First-principles data

With r2SCAN on HSE06 geometries, we obtain for the Ta_Zr–N_O pair in monoclinic ZrO₂ in P2₁/c (charge -1, spin 1/2, on the O site with 4 Zr at a mean 2.21 Å, about C1 symmetry, nucleus: O with 1 Ta at 2.13 Å and 3 Zr at 2.19 to 2.28 Å, 2.13 Å from the atom with the most spin) a ¹⁷O quadrupolar coupling constant C_Q of -0.96 MHz and a net unpaired spin inside the atomic Voronoi polyhedron of 0.048 electrons.
Calculations on As_Ge in rutile GeO₂ (charge 0, spin 1/2, about D2h symmetry, nucleus: O with 3 Ge at 1.88 to 1.89 Å, 4.35 Å from the atom with the most spin, mean of 2 alike) with r2SCAN on HSE06 geometries (remark: this charge is never the stable one) yield a ¹⁷O quadrupolar coupling constant C_Q of 7.80 MHz and a net unpaired spin inside the atomic Voronoi polyhedron of 0.012 electrons.
With PBEsol on HSE06 geometries, we obtain for Mn on Ti's site in tetragonal SrTiO3 in I4/mcm (charge -2, spin 5/2, about Ci symmetry, nucleus: O with 1 Ti at 1.81 Å, 1 Mn at 2.08 Å and 4 Sr at 2.66 to 2.85 Å, 2.08 Å from the atom with the most spin, mean of 6 alike) (remark: some of the distortion may be the host's own; the sign means little, as η is near 1) a ¹⁷O quadrupolar coupling constant C_Q of -0.55 MHz.
Calculations on the N_O–N_O pair in Si₂N₂O in Cmc2₁ (charge +1, spin 1/2, about Cs symmetry, nucleus: O with 2 Si at 1.62 Å, 4.01 Å from the atom with the most spin) with r2SCAN on HSE06 geometries yield a ¹⁷O quadrupolar coupling constant C_Q of -4.97 MHz and a net unpaired spin inside the atomic Voronoi polyhedron of 0.004 electrons.
Calculations on the Oᵢ–Zr_Y pair in cubic Y₂O₃ (charge 0, spin 1/2, on the Y site with 6 O at a mean 2.28 Å, about C1 symmetry, nucleus: O with 1 Zr at 2.15 Å and 3 Y at 2.22 to 2.34 Å, 2.51 Å from the atom with the most spin) with r2SCAN on HSE06 geometries (remark: this charge is never the stable one) yield a ¹⁷O quadrupolar coupling constant C_Q of -1.77 MHz and a net unpaired spin inside the atomic Voronoi polyhedron of 0.023 electrons.
Calculations on the Oᵢ–Zr_La pair in hexagonal La₂O₃ in P3̄m1 (charge 0, spin 1/2, about Cs symmetry, nucleus: O with 1 Zr at 2.02 Å, 1 O at 2.12 Å and 2 La at 2.47 Å, part of the defect, 2.12 Å from the atom with the most spin) with r2SCAN on HSE06 geometries (remark: this charge is never the stable one) yield a ¹⁷O quadrupolar coupling constant C_Q of -7.57 MHz and a net unpaired spin inside the atomic Voronoi polyhedron of 0.449 electrons.
Calculations on hafnium-site vanadium in zircon-type HfSiO₄ (charge 0, spin 1/2, about D2d symmetry, nucleus: O with 1 Si at 1.62 Å and 2 Hf at 2.12 to 2.26 Å, 4.04 Å from the atom with the most spin, mean of 8 alike) with PBEsol on HSE06 geometries (remark: the sign means little, as η is near 1) yield a ¹⁷O quadrupolar coupling constant C_Q of -2.56 MHz.
With r2SCAN on HSE06 geometries, we obtain for the N_O–In_Hf pair in monoclinic HfO₂ in P2₁/c (charge +3, spin 1/2, on the O site with 3 Hf at a mean 2.08 Å, about C1 symmetry, nucleus: O with 4 Hf at 2.11 to 2.26 Å, 2.52 Å from the atom with the most spin) a ¹⁷O quadrupolar coupling constant C_Q of -1.08 MHz and a net unpaired spin inside the atomic Voronoi polyhedron of 0.020 electrons.
With r2SCAN on HSE06 geometries, we obtain for Ga on Al's site next to Ga on Al's site in alpha-Al2O3 in R-3c (charge +1, spin 1/2, about C1 symmetry, nucleus: O with 2 Al at 1.86 to 1.91 Å and 1 Ga at 2.15 Å, with the most spin) a ¹⁷O quadrupolar coupling constant C_Q of -9.10 MHz and a net unpaired spin inside the atomic Voronoi polyhedron of 0.548 electrons.
With r2SCAN on HSE06 geometries, we obtain for the Zr_Ga–Fe_Ga pair in beta-Ga₂O₃ (charge +1, spin 5/2, on the Ga site with 6 O at a mean 2.00 Å and the Ga site with 6 O at a mean 2.00 Å, about C1 symmetry, nucleus: O with 1 Ga at 1.85 Å, 1 Fe at 2.01 Å and 1 Zr at 2.01 Å, 2.01 Å from the atom with the most spin) a ¹⁷O quadrupolar coupling constant C_Q of -3.64 MHz and a net unpaired spin inside the atomic Voronoi polyhedron of 0.115 electrons.
With r2SCAN on HSE06 geometries, we obtain for Be_In in c-In₂O₃ (charge 0, spin 1/2, on the In site with 6 O at a mean 2.19 Å, about C1 symmetry, nucleus: O with 3 In at 2.18 to 2.25 Å, with the most spin) (remark: a lower, rearranged state exists) a ¹⁷O quadrupolar coupling constant C_Q of -10.9 MHz and a net unpaired spin inside the atomic Voronoi polyhedron of 0.760 electrons.
Calculations on the Hᵢ–Y_Zr pair in ZrHfO₄ in Pc (polar orthorhombic phase, Hf and Zr in alternate (001) planes, charge +1, spin 1/2, about C1 symmetry, nucleus: O with 2 Hf at 2.06 to 2.33 Å, 1 Zr at 2.20 Å and 1 O at 2.34 Å, 2.34 Å from the atom with the most spin) with r2SCAN on HSE06 geometries (remark: a lower, rearranged state exists) yield a ¹⁷O quadrupolar coupling constant C_Q of -5.09 MHz and a net unpaired spin inside the atomic Voronoi polyhedron of 0.338 electrons.
Calculations on the Sn_Si–As_Si pair in alpha-quartz SiO₂ (charge 0, spin 1/2, about C1 symmetry, nucleus: O with 1 Si at 1.62 Å and 1 As at 1.79 Å, 1.79 Å from the atom with the most spin) with r2SCAN on HSE06 geometries (remark: this charge is never the stable one) yield a ¹⁷O quadrupolar coupling constant C_Q of -6.35 MHz and a net unpaired spin inside the atomic Voronoi polyhedron of 0.192 electrons.
Calculations on Co on Ti's site in rutile TiO2 in P42/mnm (charge -1, spin 2, about D2h symmetry, nucleus: O with 3 Ti at 1.94 to 1.99 Å, 4.5 Å from the atom with the most spin, mean of 2 alike) with r2SCAN on HSE06 geometries (remark: the ground state is unsure; the sign means little, as η is near 1) yield a ¹⁷O quadrupolar coupling constant C_Q of 1.40 MHz.
Calculations on the N_O–F_O pair in rutile SnO₂ in P4₂/mnm (charge +1, spin 1/2, about C2v symmetry, nucleus: O with 3 Sn at 2.07 Å, 2.94 Å from the atom with the most spin, mean of 4 alike) with r2SCAN on HSE06 geometries yield a ¹⁷O quadrupolar coupling constant C_Q of 6.12 MHz and a net unpaired spin inside the atomic Voronoi polyhedron of 0.008 electrons.
With r2SCAN on HSE06 geometries, we obtain for the N_O–Ga_Zn pair in wurtzite ZnO (charge +1, spin 1/2, about Cs symmetry, nucleus: O with 4 Zn at 1.94 to 2.03 Å, 3.16 Å from the atom with the most spin) a ¹⁷O quadrupolar coupling constant C_Q of -0.98 MHz and a net unpaired spin inside the atomic Voronoi polyhedron of 0.057 electrons.
With r2SCAN on HSE06 geometries, we obtain for the V_Zr–P_Si pair in zircon-type ZrSiO₄ (charge 0, spin 1/2, about C1 symmetry, nucleus: O with 1 Si at 1.70 Å and 1 Zr at 2.38 Å, with the most spin) (remark: this charge is never the stable one) a ¹⁷O quadrupolar coupling constant C_Q of -13.7 MHz and a net unpaired spin inside the atomic Voronoi polyhedron of 0.824 electrons.
Calculations on the V_Mg–Na_Mg pair in rock-salt MgO (charge +1, spin 2, about C2v symmetry, nucleus: O with 5 Mg at 2.06 to 2.09 Å, 3.04 Å from the atom with the most spin, mean of 2 alike) with r2SCAN on HSE06 geometries yield a ¹⁷O quadrupolar coupling constant C_Q of -2.12 MHz and a net unpaired spin inside the atomic Voronoi polyhedron of 0.234 electrons.